First-principles data

PdS₂ (001) [Pbca]/Sb₂Se₃ (100) [Pnma] interface | r2SCAN+rVV10 with HSE06 band edges | VBO (PdS₂ relative to Sb₂Se₃): 0.16 eV | CBO (PdS₂ relative to Sb₂Se₃): -0.27 eV
AgCoO₂ (10-10) [P6₃/mmc]/AlAs (110) [F-43m] interface | r2SCAN+rVV10 with HSE06 band edges | VBO (AgCoO₂ relative to AlAs): -1.02 eV | CBO (AgCoO₂ relative to AlAs): -0.20 eV